We ran PBEsol on rescaled r²SCAN geometries on an isolated [2-1-10] wire in vacuum, 0.63 nm in diameter, of osmium (Os) [P6_3/mmc, #194] (6 atoms per unit cell, T = 300 K, transport along the wire axis) (remark: not checked against measurements) and found that its conductance in the ballistic limit is 5.52 G₀, its conductance per unit cross-section in the ballistic limit is 1.40 ×10¹⁵ S/m², its area-normalized ballistic conductance relative to bulk is 1.18 and its conductivity relative to bulk at the same constant relaxation time is 0.516. We ran DFT (r2SCAN) on an In atom (bonded to 5 O; to 6 O without the defect; 2.40 Å from the defect) at an O vacancy (charge +2; the missing O was bonded to 2 In and 1 Ga; nearest metals In at 2.2 Å, Ga at 2.3 Å, In at 2.4 Å, In at 3.3 Å and Ga at 3.6 Å) in low-density a-InGaZnO4 (ρ = 5.53 g/cm³) (remark: such values missed their lab check, which had only other elements; a learned potential made the glass) and found that its C_Q (e²qQ/h) of ¹¹⁵In is -187 MHz and its ηQ is 0.89. When the perovskite polymorph of CaTiO3 ((001) film clamped to the lattice of SrMoO3, space group Pmn21, pseudocubic axes a ≤ b) is calculated with DFT (PBEsol) (remark: the same calculation in PBEsol on the r2SCAN+rVV10 structure missed its lab check), the aa component of the electronic dielectric tensor is 5.31, the high-frequency dielectric constant along b is 5.31 and the high-frequency dielectric constant along c is 5.80. We ran rev-vdW-DF2//r²SCAN+rVV10 on the reaction Ga* + F* + H2O(g) → Ga(OH)* + HF(g) at a top Ga atom (originally bonded to 3 F and 2 O) on fluorinated β-Ga2O3(010), with 11.6 F per nm² (1.37 nm² cell) (remark: not checked against measurements; the surface is metastable, as it has a lower form) and found that its ligand uptake energy (negative = exothermic) is -0.12 eV. We ran hybrid DFT (HSE06) on Fe incorporated on the Si sublattice (Fe_Si) in 4H-silicon carbide [P6_3mc, #186] (at the 2b Wyckoff position with 4 C nearest neighbours, average distance 1.89 Å) (remark: less sure for a partly filled d or f shell; a charge may not be stable; the host's gap may be too narrow; this method missed its lab check) and found that its (2−/−) defect level above the top of the valence band is 2.87 eV and its (2−/−) defect level below the bottom of the conduction band is 0.27 eV. We ran DFT (r2SCAN) on an O atom (bonded to 3 In and 1 Zn; 2.89 Å from the defect) at an O vacancy holding one H (charge -1; as H on metal; the missing O was bonded to 3 In; nearest metals In at 1.5 Å, In at 2.1 Å, In at 2.4 Å, Zn at 2.4 Å and In at 3.6 Å) in non-crystalline In-Zn oxide of metal composition In:Zn = 2:1 (remark: not checked against measurements; a learned potential made the glass; it may ionize in a larger cell; metals trap two of the electrons, and in HSE06 such forms are almost never as stable as charge +1; includes a lasting rearrangement of the glass; without the cell's charged background, about 0.2 eV higher per unit of positive charge; with the core hole its sign may differ) and found that its initial-state contribution to the O 1s binding energy shift from the average over O atoms in the defect-free film is 0.62 eV and its defect-induced initial-state shift in the O 1s binding energy of the same atom is 0.39 eV. We ran PBEsol on r²SCAN+rVV10 geometries on a free-standing (100) slab of polar orthorhombic (Pca21) Hf0.5Zr0.5O2 with 5 cation layers (c-axis polarization, alternating hafnium and zirconium planes, uncovered surfaces) (remark: not checked against measurements) and found that its surface energy per unit area (mean of both faces) is 1.5 J/m^2, its relative energy ΔE referenced to monoclinic P21/c bulk is 542.6 meV per cation, its energy of the parent bulk crystal relative to the bulk monoclinic (P21/c) phase is 55.2 meV per cation and its E_vac(P+ face) − E_vac(P− face) is -0.12 eV. When HfCl4(ads) → HfCl3(ads) + Cl(ads) on HfSi(210) (Si termination, b < c < a setting) is calculated with rev-vdW-DF2 (remark: this method puts whole depositions too far uphill), the energy change of the surface reaction, each species adsorbed on its own is 0.08 eV. When the reaction Hf(NMe2)4 → Hf(NMe2)3* + NMe2* (Hf(NMe2)4 = tetrakis(dimethylamido)hafnium) at a full inhibitor layer of trimethylamine (bound by NMe3 → C3H8N* + ½ H2; 3.4 per nm²) on pristine W(110) (1.48 nm² periodic slab model) is calculated with optB88-vdW//r²SCAN+rVV10 (remark: not checked against measurements; the inhibitors move aside, over an unknown barrier), the E(adsorbed products) − E(separated reactants) is 1.89 eV. When S-adsorbed Ir(111) (θ = 3.9 S/nm², initially adsorbate-free surface) (in-plane supercell area: 0.76 nm2) is calculated with r²SCAN+rVV10, the avg. Bader partial charge prior to modification, surface Ir binding 1 added S is -0.07 e, the avg. Bader partial charge, surface Ir carrying 1 added S, after modification is 0.06 e, the mean d(Ir–Ir) of intact back bonds, pre-modification, surface Ir receiving 1 added S is 2.699 Å and the mean Ir–Ir back-bond length after modification, intact back bonds of surface Ir bonded to 1 added S is 2.716 Å. We ran transition-state theory on rev-vdW-DF2//r²SCAN+rVV10 on the reaction O-H* + SiH2(NEt2)2 → O-SiH2(NEt2)* + HNEt2 (SiH2(NEt2)2 = bis(diethylamino)silane) on amorphous SiO2 surface with an OH density of 4.1 nm⁻² (at a gas pressure of 10 Pa, in a 1.45 nm² simulation cell) (remark: this method missed its lab check on sticking probabilities; one patch of a glass that a learned potential made; the reference surface relaxed to a lower form; the slab has a lower form) and found that its Ea(from adsorbed state, 250 °C) in the Arrhenius rate law is 0.36 eV, its log10(k/s⁻¹) from the adsorbed state at 250 °C is 8.0, its log10 of the reverse rate constant in s⁻¹ at 250 °C is 5.9 and its base-10 logarithm of the reactive sticking coefficient, 250 °C is -1.7. We ran r²SCAN+rVV10 on Mg substitutional at the Sn site of freestanding single-layer 1T-SnSe2 (remark: not checked against measurements) and found that its formation energy when neutral (from hcp Mg and α-Sn) is -0.26 eV.